Relaxed structures from a DFT study of a free-standing (101) film of 16 cation layers cut from polar orthorhombic (Pca21) Hf0.5Zr0.5O2; polar axis c, Hf and Zr in alternate planes, bare

They can include metastable forms, forms that only their symmetry keeps from distorting, and reference structures, such as a clean host or a free molecule. Many lattices were held, and may come from another functional. Learned potentials proposed many of the starting structures, and made any amorphous part.

A film (16 Hf, 64 O and 16 Zr atoms), relaxed in r2SCAN+rVV10:
96
Lattice="5.0387 0 0 0 7.3042 0 0 0 42.4" pbc="T T F"
O 4.611 2.887 7.019
O 2.141 1.996 7.217
O 2.404 5.724 7.191
Hf 1.376 0.148 7.543
Zr 1.05 4.043 7.539
O 5.009 5.905 7.595
Zr 3.66 2.166 8.701
O 0.243 0.961 8.987
O 2.461 3.908 9.026
O 2.648 0.156 9.08
Hf 3.641 5.616 9.072
O 4.994 3.89 9.384
O 4.769 6.338 10.632
O 2.756 2.067 10.728
Zr 1.264 0.32 10.916
O 2.39 5.585 10.891
Hf 1.452 3.701 10.981
O 0.314 2.053 11.496
O 0.367 4.536 12.517
Zr 3.777 5.709 12.548
O 2.474 0.22 12.578
O 2.735 3.688 12.699
Hf 3.747 1.853 12.777
O 4.963 0.075 13.116
O 4.808 2.638 14.338
Zr 1.381 3.843 14.417
O 2.761 5.65 14.355
O 2.444 1.799 14.53
Hf 1.42 7.256 14.61
O 0.318 5.518 15.1
O 0.351 0.75 16.147
Zr 3.777 1.955 16.244
O 2.43 3.77 16.182
Hf 3.766 5.378 16.446
O 2.721 7.207 16.356
O 4.858 3.616 16.931
O 2.73 1.878 18.009
O 4.806 6.178 18.002
Zr 1.393 0.062 18.07
O 2.446 5.312 18.192
Hf 1.399 3.487 18.283
O 0.305 1.717 18.762
O 0.354 4.277 19.834
O 2.428 7.291 19.84
Zr 3.771 5.472 19.912
O 2.716 3.415 20.031
Hf 3.767 1.59 20.117
O 4.848 7.128 20.613
O 4.812 2.377 21.668
Zr 1.39 3.576 21.747
O 2.726 5.402 21.675
O 2.446 1.518 21.872
Hf 1.39 7.003 21.961
O 0.303 5.23 22.435
O 0.345 0.473 23.517
O 2.439 3.517 23.509
Zr 3.771 1.679 23.586
O 2.709 6.921 23.721
Hf 3.772 5.112 23.786
O 4.867 3.328 24.255
O 2.71 1.631 25.332
O 4.843 5.849 25.336
Zr 1.39 7.101 25.446
Hf 1.391 3.217 25.604
O 2.465 5.025 25.574
O 0.286 1.444 26.096
O 0.323 3.907 27.169
O 2.476 7.084 27.178
Zr 3.807 5.197 27.25
O 2.728 3.121 27.424
Hf 3.812 1.33 27.508
O 4.923 6.838 27.838
O 2.7 5.249 28.979
O 4.909 1.966 29.098
Zr 1.414 3.28 29.082
O 2.484 1.21 29.336
Hf 1.338 6.795 29.295
O 0.245 4.906 29.59
O 2.592 3.37 30.717
O 4.981 7.177 30.777
Hf 3.806 4.962 30.942
Zr 3.777 1.574 31.112
O 2.388 6.496 31.168
O 4.919 3.194 31.577
O 2.327 1.488 32.662
Zr 1.094 6.769 32.719
O 4.429 5.566 32.837
O 4.816 1.096 33.098
O 1.896 4.717 33.238
Hf 0.928 2.949 33.437
O 2.072 6.907 34.441
Hf 3.361 1.197 34.576
O 4.321 3.312 34.583
Zr 3.451 5.233 34.562
O 1.886 2.412 35.103
O 4.303 6.807 35.381
